DFT results

## ordered Sn0.125Ge0.625Si0.25 (R3m)
MS-PBEl results
remark: doubtful: it includes the strain energy of another functional's geometry
ΔE_f: 0.07 eV/atom

## Hf2ZrS2Te4 (C2/m)
rMS-RPBEl results
remark: doubtful: it includes the strain energy of another functional's geometry
ΔE_f: -1.07 eV/atom

## ScCu2In3 (P6/mmm)
r2SCAN+SOC results
ΔE_f: -0.03 eV/atom

## sodium gallium hydride (NaGaH4) (Cmcm)
LDA results
ΔE_f: -0.22 eV/atom